Calculated properties

* MgIn2O4 (Imma), (110) surface: DFT-r2SCAN ionization potential 5.63 eV